## Ge–Si bond cleavage in GeH2(OH)-SiH3 (SiGe cluster model) by OH⁻ and N(CH3)4⁺ in aqueous solution, with 3 extra water molecules treated explicitly, 1 mol L⁻¹ preassembled etchant, via an associative pathway
PBE0-D3(BJ)/SMD//B3LYP-D4 results
remark: this method missed its lab check
Gibbs energy of the product complex relative to the separated reactants (25 °C): 1.7 kJ/mol

## rupture of the Si–N linkage upon H2F3⁻ attack on Si(NH2)(OH)2–NHSiH3 (a molecular model of silicon nitride) in aqueous media, 1 M etchant, 3 more waters treated explicitly, associative channel
LC-ωPBE-D3(BJ)/SMD//B3LYP-D4 results
remark: this method missed its lab check
Gibbs energy of the product complex relative to the separated reactants (25 °C): -70.7 kJ/mol

## aqueous-phase B–N bond cleavage of B(NH2)(OH)–NHB(NH2)2 by molecular HF (cluster model of boron nitride), 1 M etchant, 3 more waters treated explicitly, associative channel
ωB97M-V/C-PCM//B3LYP-D4 results
remark: this method missed its lab check
Gibbs energy of the product complex relative to the separated reactants (25 °C): -50.6 kJ/mol

## wet-chemical oxidation of the Ge-Ge bond in a Ge(OH)2F-GeH3 cluster representing germanium by aqueous PAA (peracetic acid), stepwise oxidation mechanism, 3 additional explicit waters, etchant concentration 1 mol/L
PBE0-D3(BJ)/SMD//B3LYP-D4 results
remark: this method missed its lab check
Gibbs energy of the product complex relative to the separated reactants (25 °C): -338.4 kJ/mol

## Si-C cleavage by HF(aq) in Si(CH2SiH3)F2-CH2SiH3 (cluster model for SiC or SiCO), 1 M etchant, 3 more waters treated explicitly, associative channel
ωB97M-V/C-PCM//B3LYP-D4 results
remark: this method missed its lab check
Gibbs energy of the product complex relative to the separated reactants (25 °C): -53.0 kJ/mol

## the aqueous cleavage of the Si-O bond of SiF3-OSi(OH)3 (a cluster model of SiO2) by HF2⁻, no further explicit waters, etchant at 1 mol/L, associative path
r²SCAN-D4/SMD//B3LYP-D4 results
remark: this method missed its lab check; with so few waters the separated reactants lie too high, so the etchant seems too reactive
Gibbs energy of the product complex relative to the separated reactants (25 °C): -54.0 kJ/mol

## aqueous Si-C bond breaking by two HF etchant molecules in the Si(OH)2F-CH3 cluster model of low-k carbon-doped oxide, with 3 extra water molecules treated explicitly, 1 mol L⁻¹ preassembled etchant, via an associative pathway
PBE0-D3(BJ)/SMD//B3LYP-D4 results
remark: this method missed its lab check
Gibbs energy of the product complex relative to the separated reactants (25 °C): -70.7 kJ/mol

## Si–Si bond rupture in aqueous medium with F⁻ as the etching species (silicon represented by the cluster Si(SiH3)F2–SiH3), 1 M etchant, 2 more waters treated explicitly, associative channel
LC-ωPBE-D3(BJ)/SMD//B3LYP-D4 results
remark: this method missed its lab check
Gibbs energy of the product complex relative to the separated reactants (25 °C): -127.0 kJ/mol